[PET-MAD-S 1.6 (machine-learned potential)] Cs2H5N (No. 8): heat of formation = -0.25 eV atom⁻¹